Computed values

Within r2SCAN on r2SCAN+rVV10 geometries, a Pbcn Hf0.5Zr0.5O2 (100) slab in vacuum (6 cation layers) (indices based on a 4.9 × 5.7 × 5.2 Å unit cell, alternating Hf/Zr layers, 1 NH substituted for O per 30 Å² on each side) (remark: not checked against measurements; it may have no barrier to the lower form; sensitive to the arrangement of H; only metastable) is found to have a magnitude of the difference between its faces' vacuum levels of 0.00 eV.

Within r2SCAN+rVV10, a freestanding TiO2 thin film with (001) surfaces and 6 cation layers derived from the orthorhombic α-PbO2-type structure (Pbcn) (indexed using lattice parameters 4.5, 5.5 and 4.9 Å, 2×1 simulation cell, 2 HF per 50 Å² added to each of the two surfaces) (remark: not checked against measurements; sensitive to the arrangement of H) is found to have a magnitude of the difference between its faces' vacuum levels of 0.00 eV and a change in ionisation energy from the bare film (from the bulk band edge, mean of both faces) of 0.59 eV.

a free-standing (001) film of 6 cation layers cut from α-PbO2-type (Pbcn) GeO2 (indexed on a 4.3 × 5.3 × 4.8 Å cell, 2×1 cell, with 2 HF taken up on each face per 46 Å² cell) was studied in LDA on r2SCAN+rVV10 geometries (remark: not checked against measurements; sensitive to the arrangement of H), where its magnitude of the difference between its faces' vacuum levels equals 0.00 eV.